Calculated properties

crystal, symmetry, method, result
MgPtIn2, Fm-3m, r2SCAN meta-GGA, volume 19.2 Å³ per atom
Li3VS4, I-42m, time-dependent LDA, main peak of electron energy loss by TDDFT 18.4 eV